compound; symmetry; functional; remark; reciprocal of the direction-averaged inverse hole effective mass [m_0]
cubic ordered LiI₀.₂₅Br₀.₇₅; Pm3̄m; GGA-PBEsol; doubtful; 0.946